First-principles data

With r²SCAN+SOC, we obtain for the (10-10) facet of MgCuSb (space group No. 186) (d_slab = 7.5 Å) (remark: doubtful: it includes the strain energy of another functional's geometry) a surface energy γ of 0.94 J/m2.
With r2SCAN, we obtain for the (110) facet of LiZrRhPb (space group No. 216) (d_slab = 11.5 Å) a surface energy γ of 1.45 J/m2.